{"formula": "hydroxylated m-HfO2(-111) slab with 2.3 singly coordinated and 2.3 bridge-bonded OH groups per nm² of surface", "case": "surface O atom (bonded to 3 Hf, and to Hf of the adsorbate; 1.1 Å below the adsorbate-free surface's top heavy atom) beside the adsorbed product of the step O-HfI3* + H2O → O-HfI2(OH)* + HI (earlier: HfI4 binds at O-H and loses I as HI), adsorbed at a surface density of 0.76 × 10¹⁴ per cm²", "xc": "r2SCAN+rVV10", "remark": "the product may have lower forms", "shortest bond length O-Hf [Å]": 2.06, "longest bond length O-Hf [Å]": 2.37, "bond length O-Hf (to the adsorbate) [Å]": 2.13}